Computed values

Ti4Zn (I4/mmm) | SevenNet-l3i5 (machine-learned potential) | incompressibility: 116 GPa
MgCd₃SSe₃ (#160), ε_biax = +2% in the (0001) plane, all other strains zero | r²SCAN | strain energy per atom: 7.999 meV atom⁻¹ | mean in-plane normal stress in the tension-positive convention: 2.247 GPa
wurtzite AlP (#186), biaxially strained by +2% in the (0001) plane | PBEsol | volume: 21.1 Å³ per atom
Mg₃CdTeS₃ (#160), under uniaxial strain of -1% in the [112̄0] direction | PBEsol | volume: 25.3 Å³ per atom
CsLiZnSe₂ (#119) | r²SCAN | conduction-band effective mass: 0.23 m₀
Sc₃TiIr₄ (#123) | SCAN (remark: doubtful: it includes the strain energy of another functional's geometry) | formation energy per atom: -1.18 eV atom⁻¹
PbSi3CGe3 (R3m) | r²SCAN | density of states within about 0.2 eV of the Fermi energy: 0.040 states/eV per atom
SnC7Si4 (P1) | PBEsol | formation energy per atom: 0.56 eV atom⁻¹
Ag₄TiTe₄ (#121), biaxially strained by -1.5% in the (110) plane | GAM | theoretical lowest direct band-gap energy E_dir: 1.073 eV
Rb₂KTlCl₄ (#10) | PBEsol | total (electronic + ionic) dielectric constant: 8.0
Li₄SrAs₂ (#166) | LDA | conduction-band effective mass: 0.37 m₀
CoAuNi (I4mm) | PBEsol | formation energy per atom: 0.14 eV atom⁻¹